Simulation summary

[HSE06] ordered Mg0.4Cd0.4Hg0.2Te (space group R3m, rhombohedral), at p = 1.5 GPa: calculated band gap E_g = 1.39 eV
[vdW-DF3-opt1] VTiSiC3 (space group P3m1, trigonal), strained +2.4% in shear between [11-20] and [1-100]: calculated band gap E_g = 0.00 eV
[OFR2] Mg6AlSn (space group P4/mmm, tetragonal): calculated band gap E_g = 0.00 eV
[HSE06] La3YSe8 (space group Cm, monoclinic): calculated band gap E_g = 1.77 eV
[r²SCAN] LaCu2Ga3 (space group P6/mmm, hexagonal), +0.8% equibiaxial strain in (10-10): calculated band gap E_g = 0.00 eV
[LDA] Ni2CuAl2 (space group P3m1): calculated band gap E_g = 0.00 eV
[PBEsol] Sc5In (space group P-62m, hexagonal): calculated band gap E_g = 0.00 eV
[M06-SX] O1-nickel(IV) oxide: calculated band gap E_g = 3.12 eV
[HSE06] Ca4N2HBr (space group R-3m, rhombohedral): calculated band gap E_g = 3.25 eV
[r2SCAN0] rock-salt gallium mononitride (space group Fm-3m, cubic), +1% [001] uniaxial strain: calculated band gap E_g = 2.86 eV; vs experiment: unstrained GaN (phase not stated): band gap = 3.5 eV (300 K, direct, approximate)
[M05] K3OCl (space group P4/mbm), on the lattice of K3OBr: calculated band gap E_g = 2.79 eV
[PBEsol+DMFT] Ti6Au4InPb (space group I4/mmm): calculated band gap E_g = 0.00 eV